DFT results

| compound | case | method | remark | Ead (negative values indicate attraction to the surface) [eV] |
|---|---|---|---|---|
| AlMe3 adsorbed on amorphous SiO2 with 4.1 OH per nm² | coverage 0.69 per nm², intact | r2SCAN+rVV10 | this method missed its lab check; one small patch, and a learned potential made the glass; counts from the monomer, though the vapour can be largely dimers; the surface is metastable, as it has a lower form; at best metastable, as a reacted form is lower in r2SCAN+rVV10 | -1.15 |